Computed values

crystal	space group	system	method	remark	result
NiPSe3	R-3	sheet, 2 layers	optB88-vdW	not the ground state	density of states within about 0.2 eV of the Fermi energy 0.439 states/eV per atom; spin polarization P close to the Fermi level -7.22 %; highest spin moment of any atom 1.076 μB
triclinic YSeS	P1, #1	-	DFT-HSE06	-	calculated energy band gap 2.60 eV